DFT results

Mo(110), with half a layer of O in threefold hollows (2×1), surface Mo atom (bonded to O and 10 Mo, and to O and C of the adsorbate; 1.1 Å below the adsorbate-free surface's top heavy atom) beside intact adsorbed Mo(CO)6, coverage 0.89 per nm² / PBEsol ΔSCF on r2SCAN+rVV10 geometries (remark: its lab check passed, but had no case like this; at best metastable, as a reacted form is lower) / core-level Mo 3d5/2 binding energy (from the Fermi level, calibrated to one measured line): 228.23 eV / core-level Mo 3d5/2 binding-energy shift (relative to the substrate's own line): 0.34 eV